Simulation summary

At the r²SCAN level, HfZr2Se2Te4 (space group Cm) shows a mean density of states in a window of roughly ±0.2 eV centred on E_F of 0.137 states/eV per atom.
At the r²SCAN level, a Zn dopant on a Ga site (site 3 of 3) in Cu6Ga6Y (space group C2/m) (1 in every 12 substituted) shows a ΔE_sub of 0.12 eV.
According to r²SCAN, a sheet of InO3Sb (space group R-3) (2 layers thick) has a CBM depth below vacuum of 2.18 eV.
According to HSE, Mg2Pb3SSe3Te (space group Imm2) has an absorption edge at α = 10 μm⁻¹ of 2.101 eV, a reflectivity at 589 nm of 41.09 %, a real refractive index (589 nm) of 4.519, an optical constant k at λ = 589 nm of 0.474, a real refractive index (193 nm) of 1.400 and an optical constant k at λ = 193 nm of 1.716.
In experiments on undoped ZnO (hexagonal), the band gap is 3.3 eV (298 K, direct, approximate). According to r²SCAN, neutral H in an interstitial position in ZnO (zinc monoxide) (space group P3m1) (30-atom simulation cell) has a computed maximum gap around the Fermi energy of 0.927 eV and a computed gap between the highest occupied and lowest unoccupied levels of 0.000 eV.
According to GAM, SSe3Sr4 (space group P2/c) has a computed maximum gap around the Fermi energy of 2.430 eV and a computed gap between the highest occupied and lowest unoccupied levels of 2.430 eV.
At the r²SCAN level, a neutral missing Fe atom in CoFeSb2Ti2 (space group P-4m2) (24-atom simulation cell) shows a mean density of states in a window of roughly ±0.4 eV centred on E_F of 0.269 states/eV per atom, a spin polarisation near the Fermi level of -45.65 %, a cell spin magnetic moment of 2 μB and a largest on-site spin moment of 1.854 μB.
According to GGA-PBEsol, the Ag4Al3(11-20) surface (space group R3m) (film thickness 5.8 Å) (remark: doubtful) has a mean density of states in a window of roughly ±0.2 eV centred on E_F of 0.292 states/eV per atom.
At the vdW-DF2 level, a P dopant on a N site in Mo3N2 (space group R-3m) (1 in every 14 substituted) shows a mean density of states in a window of roughly ±0.4 eV centred on E_F of 0.564 states/eV per atom.
At the r²SCAN+SOC level, a neutral missing Ga atom in GaPtSi (space group F-43m) (48-atom simulation cell) (remark: doubtful) shows a mean density of states in a window of roughly ±0.4 eV centred on E_F of 0.368 states/eV per atom.
At the GFN1-xTB (tight binding) level, a neutral missing Ge atom (site 1 of 9) in Ge9Si7 (space group R3m) (48-atom simulation cell) shows a computed gap between the highest occupied and lowest unoccupied levels of 0.000 eV.
According to HISS, a neutral Rh vacancy in TaRh2Ni (space group P4/mmm) (32-atom cell) has a mean density of states in a window of roughly ±0.4 eV centred on E_F of 0.426 states/eV per atom.
At the GGA-PBEsol level, AgAl2CuS3Te (space group P1) (remark: doubtful) shows an orientationally averaged electronic relative permittivity ε_r,∞ of 7.499 and an orientationally averaged refractive index in the long-wavelength limit of 2.738.
At the PBEsol+D3 level, an I dopant on a Te site in FNa3Te (space group Pm-3m) (1 in every 8 substituted) (remark: doubtful: it includes the strain energy of another functional's geometry) shows a ΔE_sub of 0.70 eV.
According to r²SCAN, the NiAs-type cobalt monoantimonide(11-20) surface (film thickness 3.8 Å) has an electron work function of 4.64 eV.
At the LDA level, B substituting for C in SnSi3CGe3 (space group Pmm2) (1 in 4) shows a mean density of states in a window of roughly ±0.4 eV centred on E_F of 0.118 states/eV per atom.
At the GGA-PBEsol level, a neutral missing Mg atom (site 2 of 2) in Mg3MoN4 (space group C2/m) (48-atom cell, μ_i = μ_i(pure element)) shows a ΔE_f of 6.08 eV.
At the r²SCAN level, a Zr dopant on a W site in C4Ti2VW (space group P-1) (1 in every 4 substituted) shows a mean density of states in a window of roughly ±0.4 eV centred on E_F of 0.369 states/eV per atom.
At the r²SCAN+D4+SOC level, a neutral Ga vacancy (site 1 of 2) in Ba2Ga3Si (space group Fmmm) (24-atom cell) shows a mean density of states in a window of roughly ±0.4 eV centred on E_F of 0.517 states/eV per atom.
At the r²SCAN level, a neutral Hf vacancy in HfZrTi3N5 (space group R3m) (40-atom cell) shows a mean radial displacement of the defect's first coordination shell (positive outward) of 0.084 Å and a maximum host-atom displacement Δr_max of 0.103 Å.
According to HISS+SOC, HfZrRuRh (space group F-43m) has a computed electronic band gap of 0.00 eV.
According to AM05, MoNbO5 (space group P4/nmm) has a mean density of states in a window of roughly ±0.4 eV centred on E_F of 0.310 states/eV per atom.
According to HSE, a Sb dopant on a Bi site (site 1 of 2) in AsBi3S6 (space group Cmc21) (16.7% Sb-doped) (remark: doubtful: the cells may differ in a second way, such as a distortion that only some of them made, so their differences needn't come from the stated change) has a lattice constant a of 10.89 Å, a length of lattice vector b of 14.32 Å, a unit cell dimension c of 6.982 Å, a ⟨d⟩ from the doped site to its 7 NNs of 3.010 Å and an atomic volume change ΔΩ/Ω_0 of 2.994 %.
According to LAK, neutral H in an interstitial position in CaFeO6Te (space group P312) (27-atom cell, μ_i = μ_i(pure element)) (remark: doubtful: it includes the strain energy of another functional's geometry) has a ΔE_f of 0.41 eV.
At the HSE level, a Cl dopant on a Te site (6-fold site) in As2GeTe4 (space group R-3m) (1 in every 16 substituted) (remark: doubtful: it includes the strain energy of another functional's geometry) shows a ΔE_sub of -0.10 eV.
At the r²SCAN+rVV10 level, a neutral Mn vacancy (10-fold site) in BaSr2Mn2Si4O14 (space group C2) (46-atom cell, from the pure elements) shows a ΔE_f of 6.49 eV.
According to HSE, a Zn dopant on an Al site in Al2Ge4Sr3 (space group C2/m) (1 in every 6 substituted) (remark: doubtful: it includes the strain energy of another functional's geometry) has a ΔE_sub of 0.36 eV.
According to HISS, a sheet of Ca2CdI6 (space group C2/m) (1 ML) has a CBM depth below vacuum of 3.36 eV.
At the r²SCAN level, a neutral O interstitial in Ba2MgAl2As4 (space group C2/m) (36-atom cell, from the pure elements) shows a ΔE_f of -2.64 eV.
At the r²SCAN+D3(BJ)-ATM level, the (100) surface of Sc2ZrO (space group Cmmm) (7.2 Å film) shows an electron work function of 3.66 eV.
At the GGA-PBEsol level, Cu2SnSr (space group P63/mmc) shows a second-order elastic constant C33 of 76.00 GPa, a second-order elastic constant C44 of 15.55 GPa, a VRH Poisson's ratio of 0.283, a longitudinal wave speed c_L in a polycrystal of 3.849 km s⁻¹, a shear sound speed (polycrystalline) of 2.116 km s⁻¹ and a Debye temperature (elastic) of 250.0 K.
According to HISS, the InMnTi2(110) surface (space group P4/mmm) (film thickness 8.5 Å) has a mean density of states in a window of roughly ±0.2 eV centred on E_F of 0.300 states/eV per atom.